Crystal; Space group; Functional; Result
C4H24Cl2N8NiO8S4; No. 2; revPBE0; maximum atom-resolved spin moment 1.708 μB
RbLaSe2; No. 166; LMBJ; m_h* (harmonic average over directions) 0.929 m0